Computed values

Task: estimate the GGA-PBEsol result for Sb substituting for Mn in Mg3MnTe4 in P-4m2 (1 in 4).
Answer: total magnetic moment per cell 4 μB and largest local magnetic moment (spin contribution) 4.514 μB